At the PBEsol+D3 level, trigonal Si₂CGe (P3m1) shows a density of states within about 0.2 eV of the Fermi energy of 0.232 states/eV per atom.

At the r²SCAN level, Ni6BC2 (P-62m) shows a density of states within about 0.2 eV of the Fermi energy of 0.427 states/eV per atom.

According to r²SCAN, hexagonal Ca₂Si (P6₃/mmc) has a density of states within about 0.2 eV of the Fermi energy of 0.066 states/eV per atom.

According to AM05, tetragonal ZrNbN₂ (P4/mmm) has a density of states within about 0.2 eV of the Fermi energy of 0.451 states/eV per atom.

According to LAK, alpha′-Ag3In (Pm-3m) (remark: doubtful) has a density of states within about 0.2 eV of the Fermi energy of 0.316 states/eV per atom.

At the PBEsol level, tetragonal W₇Nb (P4̄m2) (-0.8% uniaxial strain along [100]) (remark: doubtful) shows a density of states within about 0.2 eV of the Fermi energy of 0.444 states/eV per atom.

At the revPBE level, orthorhombic LaPdInGa (Cmmm) shows a density of states within about 0.2 eV of the Fermi energy of 0.675 states/eV per atom.

According to PBE, rhombohedral PbTi₂HfO₆ (R32) has a density of states within about 0.2 eV of the Fermi energy of 0.449 states/eV per atom, an electron spin polarization in an energy window around EF of 50.92 % and a largest local magnetic moment (spin contribution) of 0.498 μ_B.

At the r²SCAN level, orthorhombic PtSi (Pnma) (+1.5% shear strain between [001] and [100]) shows a density of states within about 0.2 eV of the Fermi energy of 0.220 states/eV per atom.

At the PBE level, tetragonal VTiCoSi₂ (I4̄m2) shows a density of states within about 0.2 eV of the Fermi energy of 1.082 states/eV per atom, an electron spin polarization in an energy window around EF of 32.12 % and a largest local magnetic moment (spin contribution) of 1.239 μ_B.

According to LDA, tetragonal Cu₃Ni₅ (I4/mmm) has a density of states within about 0.2 eV of the Fermi energy of 1.302 states/eV per atom, an electron spin polarization in an energy window around EF of -60.20 % and a largest local magnetic moment (spin contribution) of 0.425 μ_B.

At the PBEsol level, tetragonal ZrCrN₂ (P4/mmm) (+0.75% biaxial strain in the (001) plane) shows a density of states within about 0.2 eV of the Fermi energy of 0.359 states/eV per atom, a Fermi velocity averaged over the Fermi surface of 5.702 10⁵ m/s, an electron spin polarization in an energy window around EF of 19.16 %, a largest local magnetic moment (spin contribution) of 2.566 μ_B, an E(ε) − E(0) of 1.882 meV/atom and a mean biaxial stress (tension positive) of 4.356 GPa.